Computed values

Li4BrCl3 (R-3) | DFT-PBE | crystal density 2.13 g cm⁻³ | formation energy with respect to competing phases 66 meV atom⁻¹ | cohesion energy 3.25 eV/atom
LGSe (P3121, No. 152) | rev-vdW-DF2 | crystal density 4.25 g cm⁻³ | formation energy with respect to competing phases 69 meV atom⁻¹ [experiment: LiGaSe2 (Pna21): density = 4.24 g/cm³ (single crystal, calculated from X-ray cell)]
Rb2MgVCl6 (Pmma, No. 51) | DFT (r2SCAN) | crystal density 2.90 g cm⁻³ | formation energy with respect to competing phases 2 meV atom⁻¹ | cohesion energy 3.68 eV/atom
Ti4Co4Be2Si5 (I4/mmm, No. 139) | DFT (r2SCAN) | crystal density 5.32 g cm⁻³ | formation energy with respect to competing phases 17 meV atom⁻¹ | cohesion energy 5.22 eV/atom | DOS at the Fermi level 0.60 per eV per atom
FrMnF3 (R-3m, No. 166) | r2SCAN+U | crystal density 5.98 g cm⁻³ | formation energy with respect to competing phases -12 meV atom⁻¹
Sr2CuUO6 (P2/m, No. 10) | r2SCAN+U | crystal density 6.92 g cm⁻³ | formation energy with respect to competing phases 94 meV atom⁻¹
Li2ReO4 (Cmce) | DFT (r2SCAN) | crystal density 6.14 g cm⁻³ | cohesion energy 5.14 eV/atom
Mg3Au2In2 (I4/mmm, No. 139) | DFT-PBE | crystal density 7.81 g cm⁻³ | cohesion energy 2.55 eV/atom | DOS at the Fermi level 0.37 per eV per atom